First-principles data

1. monoclinic zirconia [P2₁/c], substitutional niobium on the zirconium site (NbZr), net spin 0 μB at charge +1 and 1 μB at charge 0: DD-r²SCAN ΔQ (+1/0) 1.25 amu^½ Å, largest single-atom relaxation between charge states +1 and 0 0.12 angstrom
2. bare rutile TiO2(110), Cl atom (bonded to Ti of the surface) of reacted MoO2Cl2 (split into ClMoO2 (on O and Ti) and Cl (on Ti)), coverage 0.87 per nm²: PBEsol ΔSCF on r²SCAN+rVV10 geometries (remark: not checked against measurements; other products may be lower) Cl 2p3/2 core-electron binding energy shift (ΔCEBE) relative to Cl bound to Mo in an isolated MoO₂Cl₂ molecule -2.67 eV